Calculated properties

Task: estimate the HSE06 hybrid DFT result for Ag2BiAsTe4 [P2/m].
Answer: calculated band gap 0.00 eV

Q: What does HSE06 hybrid DFT give for HfFe4Ge2 [P42/mnm]?
A: The calculated band gap is 0.00 eV.

Task: estimate the r2SCAN meta-GGA result for ordered BaGa0.5Al1.5 [Pmm2].
Answer: calculated band gap 0.00 eV

Task: estimate the r2SCAN meta-GGA result for Ag1 B1 Pt1 [R-3m].
Answer: calculated band gap 0.00 eV

Task: estimate the HSE06 hybrid DFT result for Sb2 Se2 Te1 [R3m].
Answer: calculated band gap 0.64 eV

Q: What does HSE06 hybrid DFT give for TlMnPuS3 [P21/m]?
A: The calculated band gap is 2.13 eV.

Task: estimate the r2SCAN+rVV10 result for Au2 In1 Te4 [I4_1/amd].
Answer: calculated band gap 0.00 eV

Task: estimate the HSE06 hybrid DFT result for Li3Mn2(HP2O7)(P2O7) [P1].
Answer: calculated band gap 5.44 eV

Q: What does HSE06 hybrid DFT give for In1 Mo4 O6 [P4/mbm]?
A: The calculated band gap is 0.00 eV.

Task: estimate the HSE06 hybrid DFT result for C20H14MnO10 [P-1].
Answer: calculated band gap 2.38 eV

Task: estimate the HSE06 hybrid DFT result for As1 Cl2 F6 K3 [C2/m].
Answer: calculated band gap 5.01 eV

Task: estimate the r2SCAN+U result for Np1 O6 S1 [P2_1/c].
Answer: calculated band gap 1.81 eV

Q: What does HSE06 hybrid DFT give for Cl6 Cs1 Cu1 V1 [C2]?
A: The calculated band gap is 2.55 eV.

Q: What does HSE06 hybrid DFT give for Cl5 Co1 Hg1 K1 [C2/c]?
A: The calculated band gap is 3.15 eV.

Task: estimate the HSE06 hybrid DFT result for Cs1 H6 Li2 N3 [Cmcm].
Answer: calculated band gap 3.68 eV

Q: What does HSE06 hybrid DFT give for VMnFe6 [Pm-3]?
A: The calculated band gap is 0.00 eV.

Task: estimate the HSE06 hybrid DFT result for PaGeSe3 [Pmc21].
Answer: calculated band gap 0.56 eV

Task: estimate the HSE06 hybrid DFT result for Ba2 Ni1 O6 Ta1 [Fm-3m].
Answer: calculated band gap 0.00 eV

Task: estimate the HSE06 hybrid DFT result for Na2CdGeSe4 [C2].
Answer: calculated band gap 2.43 eV

Q: What does HSE06 hybrid DFT give for CdZn2(BO3)2 [P1]?
A: The calculated band gap is 4.08 eV.

Task: estimate the HSE06 hybrid DFT result for K3 Np1 Se8 Y3 [R-3m].
Answer: calculated band gap 2.37 eV

Q: What does HSE06 hybrid DFT give for cesium tetrachloromercurate [Pnma]?
A: The calculated band gap is 4.23 eV.

Q: What does HSE06 hybrid DFT give for Rb2HAsO4·6H2O [Cc]?
A: The calculated band gap is 6.20 eV.

Q: What does HSE06 hybrid DFT give for O31 Sr16 Ti8 [P-1]?
A: The calculated band gap is 0.00 eV.